- low-density amorphous InGaZnO4 (5.53 g/cm³), H atom (of a hydroxyl; nearest O at 0.996 and 1.62 Å; its O has In at 2.09 Å (which has 5 O), In at 2.14 Å (6 O), In at 2.52 Å (7 O)) at interstitial H (charge +1; as a hydroxyl; nearest metals Zn at 2.5 Å, In at 2.6 Å, In at 2.6 Å, In at 2.7 Å and Ga at 2.9 Å): LAK on r²SCAN geometries (remark: such values missed their lab check, which had only other elements; a learned potential made the glass) ²H quadrupolar coupling constant (C_Q) 0.196 MHz, EFG asymmetry parameter η 0.03